DFT results

| compound | case | method | remark | core-level Hf 4f7/2 binding energy (from the vacuum level of the adsorbate-free surface, calibrated to one measured line) [eV] |
|---|---|---|---|---|
| bare amorphous HfO2 | surface Hf atom (bonded to 5 O, and to Cl of the adsorbate; 1.9 Å below the adsorbate-free surface's top heavy atom) beside reacted HfCl4 (split into Cl3Hf (on Hf and O) and Cl (on Hf)), coverage 0.84 per nm² | HSE06 ΔSCF on r2SCAN+rVV10 geometries | its lab check passed, but had no case like this; one small patch, and a learned potential made the glass; its calibration, in a metal, may not carry over; other products may be lower; less sure for a transition metal in a compound | 21.61 |